Calculated properties

compound & case & theory & remark & result \\
\hline
(0001)-oriented α-Al$_{2}$O$_{3}$ with a hydroxylated surface, 15.3 bridge-bonded OH per nm² & reaction O-H* + ZrCl4 → O-ZrCl3* + HCl (first ligand exchange), 1.37 nm² supercell & r2SCAN+rVV10 & other bonds change too & zero-point vibrational energy (ZPVE) correction to the reaction energy between separated reactants and separated products -0.14 eV \\
bare (110) face of molybdenum & reaction MoO2Cl2 → MoO2Cl* + Cl* at a full inhibitor layer of benzotriazole (bound by benzotriazole → C6H5N3*; 2.0 per nm²), less one molecule per cell,, surface cell area 1.54 nm² & rev-vdW-DF2//r2SCAN+rVV10 & not checked against measurements & reaction energy from the separated reactants to the adsorbed products -5.03 eV \\